{"compound": "amorphous oxide with a metal composition of In:Ga:Zn = 2:1:2", "system": "Zn atom (with a share of the trapped electrons; neighbours O at 1.95 and 2.05 Å; H at 1.69 Å; nearest metal In at 2.54 Å; 1.69 Å from the defect) at an O vacancy with one H 2.2 Å away (charge -1; as H on metal; the missing O was bonded to 2 In and 1 Zn; the metals nearest to the vacant site are Zn at 1.7 Å, In at 2.0 Å, In at 2.4 Å, Zn at 2.9 Å and Ga at 3.5 Å)", "method": "HSE06 ΔSCF on r2SCAN geometries", "remark": "not checked against measurements; a learned potential made the glass; metals trap two of the electrons, and in HSE06 such forms are almost never as stable as charge +1; without the cell's charged background, about 0.2 eV higher per unit of positive charge", "core-level Zn 2p binding-energy shift (relative to its element's mean in the defect-free film) [eV]": 0.45}
{"compound": "a-InZnO (In:Zn = 1:5)", "system": "Zn atom (with a share of the trapped electrons; neighbours O at 1.96, 1.98 and 1.99 Å; nearest metal Zn at 2.34 Å; 4.86 Å from the defect) at interstitial H (charge -1; as a hydroxyl; nearest metals Zn at 2.3 Å, Zn at 2.3 Å, Zn at 2.6 Å, In at 2.6 Å and In at 2.6 Å)", "method": "LAK ΔSCF on r2SCAN geometries", "remark": "not checked against measurements; a learned potential made the glass; metals trap two of the electrons, and in HSE06 such forms are almost never as stable as charge +1; without the cell's charged background, about 0.2 eV higher per unit of positive charge", "core-level Zn 2p binding-energy shift (relative to its element's mean in the defect-free film) [eV]": -0.13}
{"compound": "amorphous oxide with a metal composition of In:Ga:Zn = 1:3:6", "system": "Zn atom (neighbours O at 1.93, 1.95, 2.02 and 2.02 Å; nearest metal Zn at 2.77 Å), pristine structure from quench run 7", "method": "HSE06 ΔSCF on r2SCAN geometries", "remark": "not checked against measurements; a learned potential made the glass", "core-level Zn 2p binding-energy shift (relative to its element's mean in the defect-free film) [eV]": 0.15}
{"compound": "amorphous Ga-Zn oxide (Ga:Zn = 2:1)", "system": "Zn atom (neighbours O at 1.93, 1.93, 2.05 and 2.25 Å; nearest metal Ga at 3.03 Å; 3.75 Å from the defect) at interstitial H (charge +1; as a hydroxyl; nearest metals Ga at 2.5 Å, Ga at 2.6 Å, Ga at 2.7 Å, Zn at 2.9 Å and Ga at 2.9 Å)", "method": "r2SCAN ΔSCF", "remark": "not checked against measurements; a learned potential made the glass; includes a lasting rearrangement of the glass; without the cell's charged background, about 0.2 eV higher per unit of positive charge", "core-level Zn 2p binding-energy shift (relative to its element's mean in the defect-free film) [eV]": 0.28}
{"compound": "a-GaZnO (Ga:Zn = 1:5)", "system": "Zn atom (neighbours O at 1.91, 1.93, 2.00 and 2.02 Å; nearest metal Zn at 2.78 Å), pristine structure from quench run 5", "method": "r2SCAN ΔSCF", "remark": "not checked against measurements; a learned potential made the glass", "core-level Zn 2p binding-energy shift (relative to its element's mean in the defect-free film) [eV]": -0.20}
{"compound": "zinc selenide", "system": "zinc divacancy, charge -2, atom: Zn with 3 Se at 2.37 to 2.40 Å, 4.3 Å from the defect", "method": "HSE06 ΔSCF on r2SCAN geometries", "remark": "such values missed their lab check, which had only other elements", "core-level Zn 2p binding-energy shift (relative to the perfect crystal) [eV]": 0.21}
{"compound": "amorphous oxide with a metal composition of In:Ga:Zn = 1:1:4", "system": "nearest metal to an H on metal at interstitial H (charge -1)", "method": "r2SCAN ΔSCF", "remark": "not checked against measurements; a learned potential made the glass; without the cell's charged background, about 0.2 eV higher per unit of positive charge; some sites include a lasting rearrangement of the glass; most sites probably have a lower form", "core-level Zn 2p binding-energy shift (relative to its element's mean in the defect-free film, mean over 17 sites where that is Zn) [eV]": 0.13, "core-level Zn 2p binding-energy shift (relative to its element's mean in the defect-free film, lowest of 17 sites where that is Zn) [eV]": -0.24, "core-level Zn 2p binding-energy shift (relative to its element's mean in the defect-free film, highest of 17 sites where that is Zn) [eV]": 0.48}
{"compound": "a-GaZnO (Ga:Zn = 1:1)", "system": "Zn atom (neighbours O at 1.91, 1.94 and 2.03 Å; H at 1.64 Å; nearest metal Zn at 2.99 Å; 1.64 Å from the defect) at an O vacancy with one H 4.0 Å away (charge -1; as H on metal; the missing O was bonded to 2 Ga and 2 Zn; the metals nearest to the vacant site are Ga at 1.3 Å, Zn at 1.8 Å, Zn at 2.1 Å, Zn at 3.2 Å and Zn at 3.4 Å)", "method": "r2SCAN ΔSCF", "remark": "not checked against measurements; a learned potential made the glass; metals trap two of the electrons; without the cell's charged background, about 0.2 eV higher per unit of positive charge", "core-level Zn 2p binding-energy shift (relative to its element's mean in the defect-free film) [eV]": -0.48}
{"compound": "amorphous oxide with a metal composition of In:Ga:Zn = 3:2:1", "system": "Zn atom (neighbours O at 1.92, 1.92, 2.03 and 2.23 Å; nearest metal In at 3.08 Å; 2.61 Å from the defect) at an O vacancy (charge +2; the missing O was bonded to 1 In, 1 Ga and 2 Zn; nearest metals In at 2.2 Å, Zn at 2.3 Å, Ga at 2.5 Å, Zn at 2.6 Å and In at 3.6 Å)", "method": "LAK ΔSCF on r2SCAN geometries", "remark": "not checked against measurements; a learned potential made the glass; includes a lasting rearrangement of the glass; without the cell's charged background, about 0.2 eV higher per unit of positive charge", "core-level Zn 2p binding-energy shift (relative to its element's mean in the defect-free film) [eV]": 0.61}
{"compound": "amorphous HfO2/amorphous InGa3Zn2O8 heterostructure", "system": "Zn atom (bonded to 4 O at 1.94 to 2.09 Å; 4.7 Å from the defect's centre; 0.5 Å into the amorphous InGa3Zn2O8 from the interface) at an O vacancy with added H (charge +3; 4.2 Å into the amorphous InGa3Zn2O8 from the interface) in a stack", "method": "PBEsol ΔSCF on HSE06 geometries", "remark": "atoms' shifts narrowly missed their lab check; one small model of the interface; includes a wider rearrangement of the stack; atoms move off their sites; the passivant doesn't stay bonded at the defect", "core-level Zn 2p binding-energy shift (relative to the mean line inside the amorphous InGa3Zn2O8 without the defect) [eV]": 0.31, "initial-state part of the Zn 2p shift (relative to the mean line inside the amorphous InGa3Zn2O8 without the defect) [eV]": 0.37, "final-state (screening) part of the Zn 2p shift (relative to the mean line inside the amorphous InGa3Zn2O8 without the defect) [eV]": -0.06}
{"compound": "amorphous oxide with a metal composition of In:Ga:Zn = 2:1:3", "system": "Zn atom (neighbours O at 1.99, 2.05 and 2.06 Å; H at 1.60 Å; nearest metal Zn at 2.70 Å; 1.6 Å from the defect) at an O vacancy holding two H (charge 0; as two H on metals; the missing O was bonded to 2 In and 2 Zn; nearest metals In at 2.2 Å, In at 2.2 Å, Zn at 2.4 Å, Zn at 3.1 Å and Zn at 3.1 Å)", "method": "r2SCAN ΔSCF", "remark": "not checked against measurements; a learned potential made the glass", "core-level Zn 2p binding-energy shift (relative to its element's mean in the defect-free film) [eV]": 0.25}
{"compound": "a-GaZnO (Ga:Zn = 5:1)", "system": "nearest metal to an H on metal at an O vacancy holding one H (charge -1; with two electrons trapped on metals)", "method": "HSE06 ΔSCF on r2SCAN geometries", "remark": "not checked against measurements; a learned potential made the glass; without the cell's charged background, about 0.2 eV higher per unit of positive charge", "core-level Zn 2p binding-energy shift (relative to its element's mean in the defect-free film, mean over 4 sites where that is Zn) [eV]": 0.08, "core-level Zn 2p binding-energy shift (relative to its element's mean in the defect-free film, lowest of 4 sites where that is Zn) [eV]": -0.22, "core-level Zn 2p binding-energy shift (relative to its element's mean in the defect-free film, highest of 4 sites where that is Zn) [eV]": 0.18}
{"compound": "a-InZnO (In:Zn = 1:1)", "system": "Zn atom (neighbours O at 1.93, 1.97 and 2.20 Å; H at 1.59 Å; nearest metal Zn at 2.78 Å; 1.59 Å from the defect) at an O vacancy with one H 2.2 Å away (charge -1; as H on metal; the missing O was bonded to 2 In and 1 Zn; the metals nearest to the vacant site are In at 1.6 Å, In at 1.8 Å, Zn at 2.3 Å, In at 3.2 Å and In at 3.3 Å)", "method": "r2SCAN ΔSCF", "remark": "not checked against measurements; a learned potential made the glass; the structure isn't a minimum in HSE06; it may ionize in a larger cell; metals trap two of the electrons, and in HSE06 such forms are almost never as stable as charge +1; without the cell's charged background, about 0.2 eV higher per unit of positive charge", "core-level Zn 2p binding-energy shift (relative to its element's mean in the defect-free film) [eV]": 0.35}
{"compound": "amorphous In-Zn oxide (In:Zn = 1:3)", "system": "Zn atom (neighbours O at 1.84, 1.84 and 1.89 Å; nearest metal Zn at 2.90 Å; 2.14 Å from the defect) at an O vacancy (charge +2; the missing O was bonded to 2 In and 2 Zn; nearest metals Zn at 2.1 Å, Zn at 2.5 Å, In at 2.5 Å, Zn at 2.9 Å and In at 2.9 Å)", "method": "r2SCAN ΔSCF", "remark": "not checked against measurements; a learned potential made the glass; includes a lasting rearrangement of the glass; without the cell's charged background, about 0.2 eV higher per unit of positive charge", "core-level Zn 2p binding-energy shift (relative to its element's mean in the defect-free film) [eV]": 0.67}
{"compound": "amorphous Al2O3 on amorphous In3GaZn2O8", "system": "Zn atom (bonded to 3 O at 1.84 to 2.02 Å; 3.5 Å from the defect's centre; 0.3 Å into the amorphous In3GaZn2O8 from the interface) at an In vacancy with added 2 H (charge -1; 2.0 Å into the amorphous In3GaZn2O8 from the interface) in a stack", "method": "r2SCAN ΔSCF on HSE06 geometries", "remark": "atoms' shifts narrowly missed their lab check; one small model of the interface", "core-level Zn 2p binding-energy shift (relative to the mean line inside the amorphous In3GaZn2O8 without the defect) [eV]": 0.14}
{"compound": "amorphous oxide with a metal composition of In:Ga:Zn = 5:1:6", "system": "Zn atom (with a share of the trapped electrons; neighbours O at 1.93, 2.01 and 2.09 Å; nearest metal In at 2.62 Å; 4.12 Å from the defect) at interstitial H (charge -1; as a hydroxyl; nearest metals Ga at 2.4 Å, In at 2.5 Å, Ga at 2.5 Å, Zn at 2.6 Å and Zn at 2.6 Å)", "method": "HSE06 ΔSCF on r2SCAN geometries", "remark": "not checked against measurements; a learned potential made the glass; it may ionize in a larger cell; metals trap two of the electrons, and in HSE06 such forms are almost never as stable as charge +1; includes a lasting rearrangement of the glass; without the cell's charged background, about 0.2 eV higher per unit of positive charge", "core-level Zn 2p binding-energy shift (relative to its element's mean in the defect-free film) [eV]": -0.43}
{"compound": "cubic zinc sulfide", "system": "H interstitial neighboring Cl replacing S, charge 0, atom: Zn with 1 H at 1.70 Å, 3 S at 2.33 to 2.48 Å and 1 Cl at 2.79 Å, 1.7 Å from the defect", "method": "PBEsol ΔSCF on r2SCAN geometries", "remark": "such values missed their lab check, which had only other elements", "core-level Zn 2p binding-energy shift (relative to the perfect crystal) [eV]": -0.16}
{"compound": "amorphous Ga-Zn oxide (Ga:Zn = 1:2)", "system": "Zn atom (neighbours O at 1.85, 1.87 and 2.02 Å; nearest metal Zn at 2.80 Å; 2.31 Å from the defect) at an O vacancy (charge +2; the missing O was bonded to 1 Ga and 3 Zn; nearest metals Ga at 2.1 Å, Zn at 2.3 Å, Zn at 2.4 Å, Zn at 2.5 Å and Zn at 3.2 Å)", "method": "HSE06 ΔSCF on r2SCAN geometries", "remark": "not checked against measurements; a learned potential made the glass; without the cell's charged background, about 0.2 eV higher per unit of positive charge", "core-level Zn 2p binding-energy shift (relative to its element's mean in the defect-free film) [eV]": 0.82}
{"compound": "amorphous In-Zn oxide (In:Zn = 1:2)", "system": "Zn atom (neighbours O at 1.88, 1.99 and 2.00 Å; H at 1.68 Å; nearest metal Zn at 2.80 Å; 1.68 Å from the defect) at an O vacancy with two H 4.3 Å away (charge 0; as two H on metals; the missing O was bonded to 4 In; the metals nearest to the vacant site are In at 2.2 Å, In at 2.7 Å, In at 2.7 Å, In at 2.9 Å and Zn at 3.0 Å)", "method": "HSE06 ΔSCF on r2SCAN geometries", "remark": "not checked against measurements; a learned potential made the glass; includes a lasting rearrangement of the glass", "core-level Zn 2p binding-energy shift (relative to its element's mean in the defect-free film) [eV]": -0.04}
{"compound": "beta-Ga2O3", "space_group": "C2/m", "system": "S on O's site next to Zn on Ga's site, charge +1, on the O site with 3 Ga at 1.84 to 1.94 Å and the Ga site with 6 O at 1.94 to 2.07 Å, atom: Zn with 5 O at 1.96 to 2.14 Å and 1 S at 2.65 Å, part of the defect", "method": "PBEsol ΔSCF on r2SCAN geometries", "remark": "such values missed their lab check, which had only other elements", "core-level Zn 2p binding-energy shift (relative to Zn on Ga's site at charge -1) [eV]": 1.11}